Computed values

PBEsol + harmonic transition-state theory on rescaled r2SCAN geometries and vibrations gives migration of the Cl interstitial in AlTi2C (space group P63/mmc, hexagonal) (in the (001) plane, along the fastest axis) (remark: not checked against measurements; one saddle of the network is mostly a move of host atoms, with an assumed prefactor; a lower path may have been missed; most of the impurity would be trapped at vacancies, so a measured diffusivity would be lower) a base-10 logarithm of the diffusivity D (m²/s) at 100 °C of -19.5, a base-10 logarithm of the diffusivity D (m²/s) at 400 °C of -13.2, a base-10 logarithm of the diffusivity D (m²/s) at 800 °C of -10.3, an effective activation energy of diffusivity, −kB d(ln D)/d(1/T), at 400 °C of 1.04 eV and a base-10 logarithm of the Arrhenius prefactor for diffusion in m²/s at 400 °C of -5.5.
r2SCAN+rVV10 predicts that a C atom (in C5H5Mg; bonded to H, 2 C and Mg; one of 5 alike) of reacted MgCp2 (split into C5H5Mg (on Cu) and C5H5 (on Cu)) on clean (100) surface of copper (adsorbate coverage of 0.99 per nm²) (remark: other products may be lower) has a bond distance R(C–H) of 1.08 angstrom, a d_C-C of 1.42 angstrom, a bond distance R(C–Mg) of 2.35 angstrom and a height above the topmost non-hydrogen atom of the adsorbate-free surface of 4.1 angstrom.
G0W0@ωB97X-D3(BJ)//ωB97X-D3(BJ) gives gaseous OsOF3 (name: trifluorooxoosmium) (remark: not checked against measurements) an ionisation energy of occupied level 13, counted from the highest, degenerate levels grouped of 18.1 eV, an ionisation energy of occupied level 14, counted from the highest, degenerate levels grouped of 18.4 eV, an ionisation energy of occupied level 15, counted from the highest, degenerate levels grouped of 18.9 eV, an ionisation energy of occupied level 16, counted from the highest, degenerate levels grouped of 31.6 eV, an ionisation energy of occupied level 17, counted from the highest, degenerate levels grouped of 36.9 eV and an ionisation energy of occupied level 18, counted from the highest, degenerate levels grouped of 37.6 eV.
r2SCAN molecular dynamics gives the aluminum recoil atom in AlSb (space group F-43m, cubic) (primary knock-on atom with 4 bonds to Sb, directed along [-1 -0.72 0.65], 11° from head-on with a bonded neighbor, aimed 0.5 Å wide of the Sb atom 2.6 Å ahead, 144-atom system at 0 K) a maximum displacement of the primary knock-on atom after a recoil of 18.8 eV of 5.82 angstrom and a maximum displacement of the primary knock-on atom after a recoil of 20.6 eV of 5.78 angstrom.
ωB97M-V//ωB97X-D3(BJ) predicts that the gas-phase ligand exchange Ti(N(CH3)2)3Cp + Si2H6 → TiH(N(CH3)2)2Cp + CH3N(CH3)SiH2SiH3 (remark: not checked against measurements) has an activation enthalpy ΔH‡ at 298 K for the singlet pathway from isolated reactants of 48.5 kJ mol⁻¹.
HSE06 on r2SCAN geometries predicts that O_C at the Si core of the vacancy-type Frank partial in SiC (space group P63mc, hexagonal) (polytype 4H, Burgers vector b = 1/4[0001], line sense ⟨11-20⟩, fault lying in (0001), best core structure located, defects 12.3 Å apart along the core) (remark: the same calculation in r2SCAN missed its lab check in Si) has an Eb to the dislocation (Eb > 0 attractive), EF − E_VBM = 0.59 eV of 0.78 eV and an Eb to the dislocation (Eb > 0 attractive), EF − E_VBM = 2.27 eV of 2.74 eV.
PBEsol (partly with r2SCAN force constants) + T-matrix and Boltzmann transport gives Sn at the As position in zinc blende InAs (space group F-43m, cubic) (charge state +1, 2 unpaired electrons, free-carrier scattering neglected, defect concentration 1 × 10²⁰ cm⁻³) (remark: the same calculation in r2SCAN missed its lab check on dopants that give free carriers; the defect's scattering is probably a little low; leaves out scattering by the defect's spin or reorientation; rough, as its electronic state depends on the k-points; the host's gap nearly or wholly closes in this functional) a κL (300 K, defect IFC perturbation only) of 11.8 W/m-K.
r²SCAN predicts that Ag at the Zr position in m-ZrO2 (total magnetization (μB): 0 for q = +1, 1 for q = 0) (remark: the same atoms are lower as another defect; the spin is unsure; one charge is never the lowest (negative U); the host also self-traps holes; such energies were too low in their lab check) has a vertical valence-band-to-defect transition energy, initial charge +1 of 2.33 eV.
optB88-vdW on rev-vdW-DF2 geometries predicts that an ordered monolayer of the thiol C12H23F3S (R-SH → RS* + H*, R = 12,12,12-trifluorododecyl, H* on a surface anion) on clean wz-ZnO(10-10) surface (remark: not checked against measurements; a small difference, which magnifies errors) has a reaction energy ΔEr per molecule inserted into the monolayer (from 2.39 to 2.98 molecules/nm², negative if downhill) of -3.7 eV and a reaction energy ΔEr per molecule inserted into the monolayer (from 2.98 to 3.98 molecules/nm², negative if downhill) of -3.1 eV.
rev-vdW-DF2 gives Pd substituted for a single top-layer Si atom at the Si/Ti-terminated (131) face of C54-structured TiSi2 (lattice parameters a < b < c) (remark: this method missed its lab check on pure metals) a formation energy of substitutional Pd on the Si site (referenced to the elemental solids) of 0.33 eV and an energy of segregation from the corresponding site 4.6 Å deep to this site (negative if favorable) of -0.80 eV.
r²SCAN gives Ti at the coincidence interface of Ir(111) with N-terminated WC-type TaN(0001) (substituting on the most open Ir site, one solute atom per 1.02 nm², matched at 16:13 surface cells, rotated by 13.9°, TaN strained by 2.7% and 2.7%) (remark: not checked against measurements; an idealized interface, with no sites tried inside the TaN) a segregation energy from substitutional solution in bulk iridium (negative when the solute is bound) of -0.68 eV.
r2SCAN with HSE06 band edges gives Ta on Al's site in InAlP2 (space group P-4m2) (remark: such peaks were too low in GaN) an emission maximum assuming radiative hole capture by a center of charge 0 of 1.00 eV.